Calculated properties

Formula; Symmetry; Case; Method; Result
manganese platinum selenide (MnPtSe4); C2/m, No. 12; -; PBEsol+DMFT; "largest long-lived d-shell local moment in the paramagnetic state 3.563 μ_B; largest instantaneous d-shell moment m_inst 3.756 μ_B"
Fe-Ni compound Fe3Ni5; P4/mmm, No. 123; -; PBEsol+DMFT; "largest long-lived d-shell local moment in the paramagnetic state 2.110 μ_B; largest instantaneous d-shell moment m_inst 2.521 μ_B"
NiGe4; P3121; -1% biaxial strain in the (0001) plane; PBEsol+DMFT; "largest long-lived d-shell local moment in the paramagnetic state 0.032 μ_B; largest instantaneous d-shell moment m_inst 0.999 μ_B; quasiparticle mass enhancement 1/Z 1.067"
Nb-Ir compound NbIr; P4/mmm, No. 123; -; PBEsol+DMFT; "largest long-lived d-shell local moment in the paramagnetic state 0.091 μ_B; largest instantaneous d-shell moment m_inst 1.714 μ_B; quasiparticle mass enhancement 1/Z 1.071"